Simulation summary

| Crystal | Symmetry | System | Functional | Remark | Result |
|---|---|---|---|---|---|
| aqueous Si-O scission with the H₃PO₄/H₃O⁺ pair as the etchant (Si(OSiH₃)₂F-OSiH₃ cluster for SiO₂) | - | extra explicit H2O: 3, etchant: 1 mol/L, preassociated, mechanism: associative | LC-ωPBE-D3(BJ)/SMD//B3LYP-D4 | this method missed its lab check | Gibbs energy barrier at 25 °C (largest rise from the reactants or any minimum reached first) 66.3 kJ/mol; log10 of the Eyring rate per bond in s⁻¹ (25 °C, 1 mol/L of preassociated etchant) 1.2 |
| B4 ZnO | - | S at an interstitial site, in the most stable geometry along its diffusion pathway | HSE06 | a rival form or path lies close; not checked against measurements | relaxation volume (charge +2, Fermi level at the valence band top) 29.2 Å³; relaxation volume (charge +2, Fermi level at the conduction band bottom) 34.3 Å³ |
| tungsten oxide WO₃ | P2₁/c | Ce replacing W, chemical potentials referenced to the elemental phases | r2SCAN with HSE06 band edges | not checked against measurements | formation energy with Fermi level in mid gap 0.89 eV; most stable charge with Fermi level in mid gap -2 e |
| adsorbate-free Cu(111) | - | C atom (bonded to 2 H, N and C) of intact adsorbed AlH3(NEtMe2), surface coverage 1.14 nm⁻² | PBEsol ΔSCF on r2SCAN+rVV10 geometries | not checked against measurements; at best metastable, as a reacted form is lower; the hole is probably overscreened in this small cell | core-level C 1s binding-energy shift (relative to C bonded to 2 H, N and C in gaseous AlH3(NEtMe2), after adding the adsorbate-free surface's work function) -0.97 eV |
| Ru substituting for Cu at the (112)[1-10] symmetric tilt grain boundary in θ-CuAl2 | - | 1.21 solute atoms per nm² | PBEsol + Landauer transport | the same calculation in r2SCAN missed its lab check on pure metals' clean boundaries; may include another fault beside the boundary; a lower structure may exist; may not be converged | specific resistance added to the clean boundary's 0.128 fΩ m²; specific resistance 0.644 fΩ m²; mean electron reflection probability 39.8 %; Landauer conductance per area 0.6186 ×10¹⁵ S/m² |
| a free-standing (011) film of 8 cation layers cut from polar orthorhombic (Pca21) Hf0.5Zr0.5O2 | - | polar axis c, Hf and Zr in alternate planes, with 3 H2O taken up on each face and 1 × (H⁺ taken off on the positive face and H⁺ added on the negative face) per 37 Å² cell | one-shot HSE06 on r2SCAN+rVV10 orbitals and geometries | not checked against measurements; some molecules are loosely bound and turn easily; sensitive to the arrangement of H; the k-mesh can miss a band edge | electron affinity (from the bulk band edge, polarization's positive face) 1.01 eV; electron affinity (from the bulk band edge, polarization's negative face) 1.65 eV |
| H₃PO₄ + AlCl₂(AsH₂)(H₂O) → P(O)(OH)₂(OAlCl₂(H₂O)) + AsH₃ in water | - | solutes in molecular (undissociated) form, 1 M in pure water, implicit solvation only | DLPNO-CCSD(T)/CBS//B3LYP-D4 plus ωB97M-V/SMD solvation | checked against only a few measurements | Gibbs energy of reaction at 25 °C -111.4 kJ/mol |
| Cu2O | Pn-3m | interstitial H, charge +1, Cs symmetry, atom: the defect's H, with 1 O as neighbours | r2SCAN | the structure may be metastable in r2SCAN | single-atom (Einstein) wavenumber (stiffest axis, with all other atoms held) 3326 cm-1; single-atom (Einstein) wavenumber (middle axis, with all other atoms held) 860 cm-1; single-atom (Einstein) wavenumber (softest axis, with all other atoms held) 830 cm-1 |
| amorphous In-Ga oxide (In:Ga = 1:2) | - | Ga atom (bonded to 4 O at 1.83 to 1.91 Å) (the higher in coupling of 2 such), defect-free, quenched sample 3 | r2SCAN with semicore states | such values missed their lab check; a learned potential made the glass | quadrupole coupling C_Q of ⁷¹Ga 27.0 MHz |
| amorphous indium-zinc oxide (1:3 In:Zn) | - | Zn atom (with a share of the trapped electrons; neighbours O at 1.98, 2.06 and 2.07 Å; nearest metal Zn at 2.45 Å; 1.9 Å from the defect) at an O vacancy (charge 0; the missing O was bonded to 1 In and 3 Zn; nearest metals Zn at 1.8 Å, Zn at 1.9 Å, In at 2.2 Å, Zn at 2.8 Å and Zn at 3.4 Å) | r2SCAN ΔSCF | not checked against measurements; a learned potential made the glass | core-level Zn 2p binding-energy shift (relative to its element's mean in the defect-free film) 0.24 eV |
| cubic InP | F-43m | Ti replacing In, net magnetization 0 μB (q = +1), 1 μB (q = 0) | HISS | such values missed their lab check | relaxation energy (charge +1, from the geometry of charge 0) 0.25 eV; Huang Rhys factor (charge +1, from the geometry of charge 0) 8.8; effective phonon energy (charge +1, along the +1/0 configuration coordinate) 27 meV; relaxation energy (charge 0, from the geometry of charge +1) 0.25 eV; Huang Rhys factor (charge 0, from the geometry of charge +1) 9.0; effective phonon energy (charge 0, along the +1/0 configuration coordinate) 27 meV |
| cubic Sc2O3 | Ia-3 | F on O's site next to a vacancy of O, charge -1, atom: O with 4 Sc at 2.03 to 2.12 Å, 4.6 Å from the defect | HSE06 ΔSCF on r2SCAN geometries | such values missed their lab check | core-level O 1s binding-energy shift (relative to the perfect crystal) -0.54 eV |